DFT results

r²SCAN+rVV10 predicts that the band of the O-H stretch of weakly hydrogen-bonded OH bonded to Si (one mode per cell) at the reacting site before the step O-H* + SiMe3(NMe2) → O-SiMe3* + HNMe2 on alpha-quartz SiO$_2$(10$\bar{1}$0) carrying 7.6 vicinal silanols per square nanometre (1.3 nm² cell) (remark: such values missed their lab check in r2SCAN+rVV10; rough for a hydrogen-bonded group) has a band position with Morse anharmonic correction of 3426 cm⁻¹.